Al2S5SeZn3 (R3, no. 146) | r2SCAN shifted to the HSE06 gap | threshold energy for direct absorption of 1 per micrometer: 3.65 eV | theoretical excess of the optical onset over the energy gap: 0.21 eV | threshold energy for direct absorption of 10 per micrometer: 4.52 eV | direct contribution to the absorption coefficient at 589 nm: 0.00 per μm | ideal PCE at 0.5 μm absorber thickness (direct transitions only): 0.9 %
C5H3NI2 (Fmm2) | r2SCAN+rVV10 shifted to the HSE06 gap | threshold energy for direct absorption of 1 per micrometer: 4.38 eV | theoretical excess of the optical onset over the energy gap: 0.52 eV | threshold energy for direct absorption of 10 per micrometer: 4.43 eV | direct contribution to the absorption coefficient at 589 nm: 0.00 per μm | ideal PCE at 0.5 μm absorber thickness (direct transitions only): 0.0 %
ThBrF3 (Pnma) | r2SCAN shifted to the HSE06 gap | threshold energy for direct absorption of 1 per micrometer: 5.37 eV | theoretical excess of the optical onset over the energy gap: 0.28 eV | threshold energy for direct absorption of 10 per micrometer: 5.63 eV | direct contribution to the absorption coefficient at 589 nm: 0.00 per μm | ideal PCE at 0.5 μm absorber thickness (direct transitions only): 0.0 %
B9Cs2HgSe9 (P-1, no. 2) | r2SCAN shifted to the HSE06 gap | threshold energy for direct absorption of 1 per micrometer: 3.15 eV | theoretical excess of the optical onset over the energy gap: 0.29 eV | threshold energy for direct absorption of 10 per micrometer: 3.43 eV | direct contribution to the absorption coefficient at 589 nm: 0.00 per μm | ideal PCE at 0.5 μm absorber thickness (direct transitions only): 3.1 %
MgIn2O4 (Cm) | r2SCAN shifted to the HSE06 gap | threshold energy for direct absorption of 1 per micrometer: 3.27 eV | theoretical excess of the optical onset over the energy gap: 0.36 eV | threshold energy for direct absorption of 10 per micrometer: 3.99 eV | direct contribution to the absorption coefficient at 589 nm: 0.00 per μm | ideal PCE at 0.5 μm absorber thickness (direct transitions only): 2.3 %
Cu2H3NaO10S2 (C2/m, no. 12) | r2SCAN shifted to the HSE06 gap | threshold energy for direct absorption of 1 per micrometer: 4.27 eV | theoretical excess of the optical onset over the energy gap: 0.06 eV | threshold energy for direct absorption of 10 per micrometer: 4.69 eV | direct contribution to the absorption coefficient at 589 nm: 0.00 per μm | ideal PCE at 0.5 μm absorber thickness (direct transitions only): 0.0 %
Na4MgGe2Se6 (C2) | r2SCAN shifted to the HSE06 gap | threshold energy for direct absorption of 1 per micrometer: 2.88 eV | theoretical excess of the optical onset over the energy gap: 0.03 eV | threshold energy for direct absorption of 10 per micrometer: 3.31 eV | direct contribution to the absorption coefficient at 589 nm: 0.00 per μm | ideal PCE at 0.5 μm absorber thickness (direct transitions only): 5.9 %
CuO6Sr2U (C2/m, no. 12) | r2SCAN shifted to the HSE06 gap | threshold energy for direct absorption of 1 per micrometer: 3.29 eV | theoretical excess of the optical onset over the energy gap: 0.04 eV | threshold energy for direct absorption of 10 per micrometer: 3.41 eV | direct contribution to the absorption coefficient at 589 nm: 0.00 per μm | ideal PCE at 0.5 μm absorber thickness (direct transitions only): 2.3 %